Within r2SCAN meta-GGA, the (110) surface of Li2MgIn (Fm-3m) (7.0 Å film) is found to have a surface energy of 0.7 J/m2. Within HSE06 hybrid DFT, tetragonal intermetallic Hf5Zn(110) (P4/mmm) (4.4 Å slab) (remark: doubtful: it includes the strain energy of another functional's geometry) is found to have a surface energy of 1.7 J/m2. Heusler ScPd2Al(110) (Fm-3m) (11.1 Å slab) was studied in PET-MAD-S 1.6 (machine-learned potential), where its surface energy equals 1.4 J/m2. Within DFT (PBEsol), tetragonal intermetallic Nb5Ir4Pd(101) (P4/mmm) (11.2 Å slab) is found to have a surface energy of 2.9 J/m2. tetragonal MgCd4S3Te2(100) (I-4m2) (4.3 Å slab) was studied in PET-OMat-S+D3(BJ) (machine-learned potential), where its surface energy equals 0.4 J/m2. Within HISS, tetragonal ordered Ba0.5Ca0.5(100) (P4/nmm) (9.3 Å slab) (remark: doubtful: it includes the strain energy of another functional's geometry) is found to have a surface energy of 0.4 J/m2. Within DFT-LDA, the (10-10) surface of hexagonal indium aluminum carbide (InAl2C) (P63/mmc) (13.5 Å slab) (remark: doubtful: it includes the strain energy of another functional's geometry) is found to have a surface energy of 1.6 J/m2. Within r2SCAN meta-GGA, the (100) surface of LiAuS2 (C2/m) (16.8 Å film) is found to have a surface energy of 0.2 J/m2. Within SevenNet-l3i5 (machine-learned potential), trigonal Sc3Sb2S(10-10) (P-3m1) (13.6 Å slab) is found to have a surface energy of 1.1 J/m2. Within PBEsol+D3(BJ), tetragonal ordered Mg0.5Zn0.5Te(110) (I-42d) (6.7 Å slab) (remark: doubtful: it includes the strain energy of another functional's geometry) is found to have a surface energy of 0.6 J/m2. rhombohedral intermetallic Au2AgCuIn(11-20) (R3m) (5.9 Å slab) was studied in HSE06 hybrid DFT (remark: doubtful: it includes the strain energy of another functional's geometry), where its surface energy equals 0.7 J/m2. Within DFT-LDA, the (100) surface of AgSbSe3 (C2/m) (6.8 Å film) (remark: doubtful: it includes the strain energy of another functional's geometry) is found to have a surface energy of 0.3 J/m2.